Computed values

An N atom (in C10H31N5Ta, which has no bond to the surface; bonded to 2 C and Ta; N-C 1.44 to 1.45 Å, N-Ta 2.02 Å) of reacted Ta(NMe2)5 (turned into C10H31N5Ta (with H from the slab, with no bond to the surface)) on H_fcc/Ru(0001) at θ_H = 1 (adsorbate coverage of 0.99 per nm²) was studied in r2SCAN on r2SCAN+rVV10 geometries (remark: other products may be lower; the hole is probably overscreened in this small cell; a charge-transfer final state, so the main line may lie higher), where its Bader charge on N in the core-hole state, including the charge of the hole equals -1.18 e and its number of electrons gained by the adsorbate on core-hole formation from Bader analysis, which overestimates the charge transfer equals 0.82. Within DFT (r2SCAN), interstitial N in wurtzite AlN in P63mc (charge +3, atom: N with 1 N at 1.14 Å, part of the defect) is found to have a net Bader charge on N in the ground state of -0.18 e. Within DFT (r2SCAN), an N atom (bonded to 5 Ti at 2.09 to 2.15 Å and 1 La at 2.84 Å; bonded to the added La; in the electrode's outer plane) at La on Hf's site (2.8 Å into the monoclinic HfO2(010) from the electrode's outer plane) in a stack of (010)-oriented monoclinic HfO2 between two (001)-oriented TiN electrodes (remark: one small model of the interface; the stack has a lower, rebuilt form) is found to have a N Bader charge (ground state) of -1.75 e. Within r2SCAN on r2SCAN+rVV10 geometries, an N atom (bonded to 2 N, and to Hf of the surface) of intact adsorbed benzotriazole on HfO2 (amorphous, 6.7 surface OH per nm²) (adsorbate coverage of 0.84 per nm²) (remark: one small patch, and a learned potential made the glass; less sure, as electrons probably drifted into a level that the hole pulls down) is found to have a Bader charge on N in the core-hole state, including the charge of the hole of -0.41 e and a number of electrons gained by the adsorbate on core-hole formation from Bader analysis, which overestimates the charge transfer of 0.18. Within DFT (r2SCAN), the O-Al pair (O_N–Al_Si) in beta-silicon nitride in P6_3/m (q = 0, N site (3 × Si, 1.73 Å)) is found to have a mean QTAIM charge q(N) of 2 atoms 3.1 Å from the centre of the defect of -2.31 e, a mean QTAIM charge q(N) of 2 atoms 3.4 Å from the centre of the defect of -2.31 e and a Bader atomic charge at a single N site (distance to defect centre: 3.6 Å) of -2.31 e. An N atom (in C2H6N; bonded to 2 C, and to 2 Rh of the surface) of reacted Sn(NMe2)4 (split into C6H18N3Sn (on Rh) and C2H6N (on Rh)) on clean Rh(111) (adsorbate coverage of 1.01 per nm²) was studied in r2SCAN on r2SCAN+rVV10 geometries (remark: other products may be lower), where its N Bader charge (ground state) equals -1.00 e, its Bader charge on N in the core-hole state, including the charge of the hole equals -1.10 e and its number of electrons gained by the adsorbate on core-hole formation from Bader analysis, which overestimates the charge transfer equals 0.78. An N atom (in C2H6N; bonded to 2 C, and to Zr of the surface) of reacted Zr(NMe2)4 (split into C6H18N3Zr (on O and Zr) and C2H6N (on Zr)) on bare monoclinic ZrO2(-111) (coverage 0.75 per nm²) was studied in r2SCAN on r2SCAN+rVV10 geometries (remark: other products may be lower), where its N Bader charge (ground state) equals -1.26 e, its Bader charge on N in the core-hole state, including the charge of the hole equals -1.20 e and its number of electrons gained by the adsorbate on core-hole formation from Bader analysis, which overestimates the charge transfer equals 0.28. Interstitial N (N_i) diffusion in cubic palladium in Fm-3m (N in 3-fold Pd coordination at the rate-determining saddle point for three-dimensional diffusion) was studied in DFT (r2SCAN) (remark: run without spin, though r2SCAN would give the crystal moments), where its q_Bader(N) equals -0.66 e and its QTAIM atomic basin volume of N equals 7.7 Å3. An N atom (bonded to 2 C and Si, and to Ru of the surface; one of 2 alike) of intact adsorbed SiMe2(NMe2)2 on RuAl(110) (clean surface) (adsorbate coverage of 1.00 per nm²) was studied in r2SCAN on r2SCAN+rVV10 geometries, where its N Bader charge (ground state) equals -1.43 e. Within DFT (r2SCAN), an N atom (bonded to 1 N at 1.37 Å and 3 Ti at 2.06 to 2.08 Å; bonded to the added N; in the electrode's outer plane) at interstitial N (0.7 Å outside the electrode's outer plane) in a stack of TiN(001)/m-ZrO2(010)/TiN(001) stack with 5.5 extra O atoms per nm² (remark: one small model of the interface; includes a wider rearrangement of the stack) is found to have a N Bader charge (ground state) of -1.00 e. Within DFT (r2SCAN), substitutional Mg on the Ga site (Mg_Ga) in alpha-gallium(III) nitride (charge -1, atom: N with 3 Ga at 1.91 Å and 1 Mg at 2.03 Å, 2.0 Å from the defect) is found to have a net Bader charge on N in the ground state of -1.72 e and a N Bader charge variation ΔQ with respect to the perfect lattice of -0.11 e. Within r2SCAN on r2SCAN+rVV10 geometries, a surface N atom (bonded to 5 Ta; level with the surface's top heavy atom; one of 4 alike) of bare cubic TaN(100), distorted (remark: the thin slab distorts; the surface is metastable, as it has a lower form) is found to have a N Bader charge (ground state) of -1.62 e and a Bader charge on N in the core-hole state, including the charge of the hole of -1.39 e. An N atom (in N2; bonded to N, and to 3 W of the surface; one of 2 alike) of reacted N2O (split into N2 (on W) and O (on W)) on clean W(110) (adsorbate coverage of 0.88 per nm²) was studied in r2SCAN on r2SCAN+rVV10 geometries (remark: other products may be lower), where its N Bader charge (ground state) equals -0.78 e, its Bader charge on N in the core-hole state, including the charge of the hole equals -0.87 e, its number of electrons gained by the adsorbate on core-hole formation from Bader analysis, which overestimates the charge transfer equals 0.92 and its range (max − min) of N 1s shifts over like atoms in the initial-state approximation equals 0.16 eV. A surface N atom (bonded to 5 Ti, and to Mo of the adsorbate; 0.1 Å above the adsorbate-free surface's top heavy atom) beside intact adsorbed MoCl5 on bare TiN(100) (coverage 0.86 per nm²) was studied in r2SCAN on r2SCAN+rVV10 geometries (remark: may be in another magnetic state; may include a change of magnetic state), where its Bader charge on N in the core-hole state, including the charge of the hole equals -1.51 e. Within r2SCAN on r2SCAN+rVV10 geometries, an N atom (bonded to 3 C) of gaseous 1-dimethylamino-2-propanol (Hdmap) (isolated molecule) is found to have a N Bader charge (ground state) of -1.15 e and a Bader charge on N in the core-hole state, including the charge of the hole of -1.14 e. Within r2SCAN on r2SCAN+rVV10 geometries, an N atom (in C12H34N4Zr; bonded to H, 2 C and Zr; donating an H bond to O) of reacted Zr(NEtMe)4 (turned into C12H34N4Zr (with H2 from the slab, on O)) on α-cristobalite SiO2(101) with 4.9 single silanols per nm² (coverage 0.61 per nm²) (remark: other products may be lower) is found to have a N Bader charge (ground state) of -1.27 e, a Bader charge on N in the core-hole state, including the charge of the hole of -1.22 e and a number of electrons gained by the adsorbate on core-hole formation from Bader analysis, which overestimates the charge transfer of 0.10. An N atom (bonded to 2 C and As; one of 3 alike) of gaseous tris(dimethylamino)arsine (As(NMe2)3) (free gas-phase molecule) was studied in r2SCAN on r2SCAN+rVV10 geometries, where its N Bader charge (ground state) equals -1.25 e, its Bader charge on N in the core-hole state, including the charge of the hole equals -1.17 e and its range (max − min) of N 1s shifts over like atoms in the initial-state approximation equals 0.06 eV. The N-Cl pair (N_O–Cl_O) in β-gallium(III) oxide (charge 0, on the O site with 3 Ga at 1.84 to 1.94 Å and the O site with 4 Ga at 1.87 to 2.07 Å, atom: N with 4 Ga at 1.87 to 1.96 Å, part of the defect) was studied in DFT (r2SCAN), where its net Bader charge on N in the ground state equals -1.57 e. An N atom (bonded to C and N, and to Mo of the surface) of intact adsorbed 1,2,4-triazole on Mo(110), with half a layer of O in threefold hollows (2×1) (coverage 0.89 per nm²) was studied in r2SCAN on r2SCAN+rVV10 geometries, where its N Bader charge (ground state) equals -0.83 e, its Bader charge on N in the core-hole state, including the charge of the hole equals -0.85 e and its number of electrons gained by the adsorbate on core-hole formation from Bader analysis, which overestimates the charge transfer equals 0.65. An N atom (in C4H12NSi; bonded to 2 C and Si, and to Ir of the surface) of reacted SiMe3(NMe2) (split into C4H12NSi (on Ir and O) and CH3 (on O)) on Ir(111), with a quarter layer of O in fcc hollows (2×2) (coverage 0.98 per nm²) was studied in r2SCAN on r2SCAN+rVV10 geometries (remark: other products may be lower), where its N Bader charge (ground state) equals -1.39 e, its Bader charge on N in the core-hole state, including the charge of the hole equals -1.27 e and its number of electrons gained by the adsorbate on core-hole formation from Bader analysis, which overestimates the charge transfer equals 0.42. The N-F pair (N_O–F_O) in rutile stannic oxide (charge 0, atom: N with 3 Sn at 2.00 to 2.03 Å, part of the defect) was studied in DFT (r2SCAN), where its net Bader charge on N in the ground state equals -1.54 e. An N atom (in C3H8N; bonded to 2 C, and to Si of the surface) of the adsorbed product of the step Si-H* + Hf(NEtMe)4 → Si-NEtMe* + HfH(NEtMe)3 on Si(100)-(2×1) with the dangling bond of every dimer atom saturated by one H (adsorbate coverage of 0.85 per nm²) was studied in r2SCAN on r2SCAN+rVV10 geometries (remark: the product may have lower forms), where its N Bader charge (ground state) equals -1.54 e, its Bader charge on N in the core-hole state, including the charge of the hole equals -1.35 e and its number of electrons gained by the adsorbate on core-hole formation from Bader analysis, which overestimates the charge transfer equals 0.25. Within DFT (r2SCAN), N at an interstitial site (N_i) in orthorhombic titanium disilicide in Fddd (most favorable position, N surrounded by 2 Si and 1 Ti atoms) is found to have a q_Bader(N) of -2.16 e and a QTAIM atomic basin volume of N of 11.5 Å3. An N atom (bonded to 2 C and Hf) of intact adsorbed Hf(NEtMe)4 on adsorbate-free (111) surface of CoSi2 with Si/Co/Si as its top three atomic layers (adsorbate coverage of 0.91 per nm²) was studied in r2SCAN on r2SCAN+rVV10 geometries, where its N Bader charge (ground state) equals -1.26 e.